DFT results

We ran r²SCAN + spin-orbit coupling on B2 TiOs (space group Pm-3m) (remark: The undoped crystal's own electrons and holes change the coefficient by 10 μV/K or more up to 10²¹ per cm³ at 300 K, up to 10²¹ at 600 K and up to 10²¹ at 900 K, and the second set's often at heavier doping and lower temperature too. Those values hang on the overlap, and on giving electrons and holes the same relaxation time. HSE06 gives these bands no gap) and found that its intrinsic carrier conc. (T = 300 K) is 2.2e+21 cm^-3, its intrinsic carrier conc. (T = 600 K) is 2.2e+21 cm^-3 and its intrinsic carrier conc. (T = 900 K) is 2.3e+21 cm^-3.
When Nb2PdS4Se2 (space group C2/m, No. 12) is calculated with r²SCAN + spin-orbit coupling (remark: The undoped crystal's own electrons and holes change the coefficient by 10 μV/K or more up to 10²¹ per cm³ at 300 K, up to 10²¹ at 600 K and up to 10²¹ at 900 K, and the second set's often at heavier doping and lower temperature too. Those values, of which some even have their sign reversed, hang on the overlap, and on giving electrons and holes the same relaxation time. r2SCAN can close a real gap), the intrinsic carrier conc. (T = 300 K) is 7.5e+20 cm^-3, the intrinsic carrier conc. (T = 600 K) is 7.6e+20 cm^-3 and the intrinsic carrier conc. (T = 900 K) is 8e+20 cm^-3.
We ran HSE06 + spin-orbit coupling on NV3Zn2 (space group P4132, No. 213) and found that its intrinsic carrier conc. (T = 300 K) is 3.9e+20 cm^-3, its intrinsic carrier conc. (T = 600 K) is 6e+20 cm^-3 and its intrinsic carrier conc. (T = 900 K) is 8.7e+20 cm^-3.
When AlSe2Tl (space group I4/mcm, No. 140) is calculated with r²SCAN + spin-orbit coupling (remark: The undoped crystal's own electrons and holes change the coefficient by 10 μV/K or more up to 10¹⁸ per cm³ at 600 K and up to 10¹⁹ at 900 K, and the second set's often at heavier doping and lower temperature too. Those values hang on the gap, and on giving electrons and holes the same relaxation time. r2SCAN usually makes a gap too narrow. HSE06 gives these bands a gap of 0.79 eV), the intrinsic carrier conc. (T = 600 K) is 8.3e+16 cm^-3 and the intrinsic carrier conc. (T = 900 K) is 1.2e+18 cm^-3.
We ran r²SCAN + spin-orbit coupling on N3SrW (space group P1, No. 1) (remark: The undoped crystal's own electrons and holes change the coefficient by 10 μV/K or more up to 10¹⁸ per cm³ at 900 K, and the second set's often at heavier doping and lower temperature too. Those values hang on the gap, and on giving electrons and holes the same relaxation time. r2SCAN usually makes a gap too narrow. HSE06 gives these bands a gap of 1.92 eV) and found that its intrinsic carrier conc. (T = 600 K) is 1.9e+15 cm^-3 and its intrinsic carrier conc. (T = 900 K) is 2.2e+17 cm^-3.
When AlB14Li (space group Imma, No. 74) is calculated with r²SCAN + spin-orbit coupling, the intrinsic carrier conc. (T = 900 K) is 1.3e+16 cm^-3.
We ran HSE06 + spin-orbit coupling on AgIn2PSe2 (space group I-4m2, No. 119) and found that its intrinsic carrier conc. (T = 600 K) is 4.5e+15 cm^-3 and its intrinsic carrier conc. (T = 900 K) is 1.4e+17 cm^-3.
We ran HSE06 + spin-orbit coupling on AlSiTe (space group R-3m, No. 166) and found that its intrinsic carrier conc. (T = 900 K) is 1.3e+16 cm^-3.
We ran HSE06 + spin-orbit coupling on half-Heusler ScNiSb (space group F-43m) and found that its intrinsic carrier conc. (T = 300 K) is 3.5e+16 cm^-3, its intrinsic carrier conc. (T = 600 K) is 3.1e+18 cm^-3 and its intrinsic carrier conc. (T = 900 K) is 1.8e+19 cm^-3.
We ran HSE06 + spin-orbit coupling on BeCdGe2As4 (space group I-4) and found that its intrinsic carrier conc. (T = 600 K) is 2.9e+15 cm^-3 and its intrinsic carrier conc. (T = 900 K) is 1.3e+17 cm^-3.
We ran HSE06 + spin-orbit coupling on Ru3Sn2Ta2 (space group R3m, No. 160) and found that its intrinsic carrier conc. (T = 600 K) is 1.6e+16 cm^-3 and its intrinsic carrier conc. (T = 900 K) is 5.9e+17 cm^-3.
We ran HSE06 on ErP (space group Fm-3m) and found that its intrinsic carrier conc. (T = 300 K) is 2.4e+20 cm^-3, its intrinsic carrier conc. (T = 600 K) is 2.5e+20 cm^-3 and its intrinsic carrier conc. (T = 900 K) is 2.7e+20 cm^-3.
When Ba3Si4 (space group P42/mnm, No. 136) is calculated with HSE06 + spin-orbit coupling, the intrinsic carrier conc. (T = 300 K) is 6.3e+16 cm^-3, the intrinsic carrier conc. (T = 600 K) is 4.8e+18 cm^-3 and the intrinsic carrier conc. (T = 900 K) is 2.8e+19 cm^-3.
When BeCu2GeS4 (space group I-42m, No. 121) is calculated with HSE06 + spin-orbit coupling, the intrinsic carrier conc. (T = 900 K) is 9.1e+15 cm^-3.
We ran HSE06 + spin-orbit coupling on AsMgSbSr2 (space group Cmc21, No. 36) and found that its intrinsic carrier conc. (T = 900 K) is 1.5e+16 cm^-3.
We ran HSE06 + spin-orbit coupling on HfS5Sr2Zn (space group Cmc21, No. 36) and found that its intrinsic carrier conc. (T = 900 K) is 6.7e+14 cm^-3.